Simulation summary

a-Al2O3 with F coverage of 7.2 nm⁻², surface Al atom (bonded to F and 4 O, and to N of the adsorbate; 1.7 Å below the adsorbate-free surface's top heavy atom) beside intact adsorbed HNMe2, coverage 0.90 per nm²
functional: r2SCAN+rVV10
remark: one small patch, and a learned potential made the glass; the surface is metastable, as it has a lower form
Al-F bond distance: 1.84 angstrom
length of the shortest aluminum–oxygen bond: 1.84 angstrom
longest Al-O bond distance: 2.17 angstrom
surface–adsorbate Al–N bond length: 2.01 angstrom